## Sr4Sb2O (space group I4mm, tetragonal), +2% uniaxial strain along [001], other dimensions held
r2SCAN meta-GGA results
E_strained − E_unstrained: 2.037 meV per atom
applied uniaxial stress (σ > 0 for tension): 1.064 GPa

## GaTiB (space group P-6m2, hexagonal), +1% biaxial strain in the (0001) plane, other dimensions held
MACE-MPA-0 (machine-learned potential) results
E_strained − E_unstrained: 4.089 meV per atom
mean in-plane stress (negative in compression): 5.112 GPa

## rock-salt BaO (space group Fm-3m), +1.6% uniaxial strain along [001]
SevenNet-0 (machine-learned potential) results
E_strained − E_unstrained: 1.350 meV per atom
applied uniaxial stress (σ > 0 for tension): 1.198 GPa

## TaRbF6 (space group Fm-3m, cubic), +2% uniaxial strain along [001], other dimensions held
PET-OMat-S (machine-learned potential) results
E_strained − E_unstrained: 1.033 meV per atom
applied uniaxial stress (σ > 0 for tension): 0.584 GPa

## CuSrAsF (space group P4/nmm, tetragonal), +1.12% shear strain between [100] and [001]
SevenNet-0 (machine-learned potential) results
E_strained − E_unstrained: 0.175 meV per atom
shear stress τ: 0.269 GPa

## ZrAg2Cl6 (space group R-3, rhombohedral), -1% biaxial strain in the (0001) plane
r2SCAN+D3(BJ) results
E_strained − E_unstrained: 0.573 meV per atom
mean in-plane stress (negative in compression): -0.384 GPa

## AlN (space group F-43m), +2% biaxial strain in the (001) plane, other dimensions held
DFT-LDA results
E_strained − E_unstrained: 11.37 meV per atom
mean in-plane stress (negative in compression): 8.605 GPa

## Al2In4P3Sb3 (space group P3m1, trigonal), +0.8% uniaxial strain along [11-20]
DFT (PBEsol) results
E_strained − E_unstrained: 0.286 meV per atom
applied uniaxial stress (σ > 0 for tension): 0.504 GPa

## β-GaN, +3% uniaxial strain along [111]
DFT (PBEsol) results
E_strained − E_unstrained: 10.67 meV per atom
applied uniaxial stress (σ > 0 for tension): 10.51 GPa

## GaCaH5 (space group P21, monoclinic), +3% biaxial strain in the (001) plane, other dimensions held
DFT-LDA results
E_strained − E_unstrained: 4.989 meV per atom
mean in-plane stress (negative in compression): 3.014 GPa

## cinnabar (HgS) (space group P3221), -1.6% biaxial strain in the (11-20) plane
DFT-LDA results
E_strained − E_unstrained: 2.663 meV per atom
mean in-plane stress (negative in compression): -1.232 GPa

## ferroelectric TaLiO3 (space group R3c, rhombohedral), +4.5% biaxial strain in the (0001) plane
DFT (PBEsol) results
E_strained − E_unstrained: 26.61 meV per atom
mean in-plane stress (negative in compression): 8.610 GPa

## CaO2 (space group Pna21), -3% biaxial strain in the (001) plane
r2SCAN meta-GGA results
E_strained − E_unstrained: 11.61 meV per atom
mean in-plane stress (negative in compression): -5.017 GPa

## Ca2AsPS6 (space group R3, rhombohedral), +1% biaxial strain in the (0001) plane
vdW-DF3-opt2 results
E_strained − E_unstrained: 1.216 meV per atom
mean in-plane stress (negative in compression): 0.822 GPa

## PdRb2H6 (space group Fm-3m, cubic), +1.6% uniaxial strain along [110]
r2SCAN meta-GGA results
E_strained − E_unstrained: 0.262 meV per atom
applied uniaxial stress (σ > 0 for tension): 0.303 GPa

## MgCdZn2S4 (space group I-42m), -0.75% uniaxial strain along [110]
r2SCAN meta-GGA results
E_strained − E_unstrained: 0.284 meV per atom
applied uniaxial stress (σ > 0 for tension): -0.562 GPa

## ZnCu2GeTe3S (space group Cm, monoclinic), +1.2% uniaxial strain along [010]
r2SCAN+rVV10 results
E_strained − E_unstrained: 0.865 meV per atom
applied uniaxial stress (σ > 0 for tension): 0.939 GPa

## Fr3CsPt2H4 (space group Amm2), -1.5% biaxial strain in the (100) plane
r2SCAN-L results
E_strained − E_unstrained: 2.029 meV per atom
mean in-plane stress (negative in compression): -0.634 GPa

## NaRbS (space group P4/nmm, tetragonal), +1% uniaxial strain along [001]
PBEsol+D3(BJ) results
E_strained − E_unstrained: 0.198 meV per atom
applied uniaxial stress (σ > 0 for tension): 0.296 GPa

## ZrSr6O8 (space group Fm-3m, cubic), +1.5% uniaxial strain along [111]
rigid-ion Morse (force field) results
E_strained − E_unstrained: 1.102 meV per atom
applied uniaxial stress (σ > 0 for tension): 1.341 GPa

## Ba3SrTa2O9 (space group P-3m1), -2% biaxial strain in the (0001) plane
r2SCAN meta-GGA results
E_strained − E_unstrained: 8.016 meV per atom
mean in-plane stress (negative in compression): -4.209 GPa

## AlIn3O6 (space group P-6m2, hexagonal), -0.8% uniaxial strain along [11-20]
MACE-MPA-0 (machine-learned potential) results
E_strained − E_unstrained: 0.363 meV per atom
applied uniaxial stress (σ > 0 for tension): -1.151 GPa

## AlBAs2 (space group P-4m2, tetragonal), -0.8% uniaxial strain along [001]
MS2 results
E_strained − E_unstrained: 0.595 meV per atom
applied uniaxial stress (σ > 0 for tension): -1.306 GPa

## Sn3GeO8 (space group P-4m2, tetragonal), +2% biaxial strain in the (110) plane, other dimensions held
PET-OMat-S+D3(BJ) (machine-learned potential) results
E_strained − E_unstrained: 10.12 meV per atom
mean in-plane stress (negative in compression): 5.884 GPa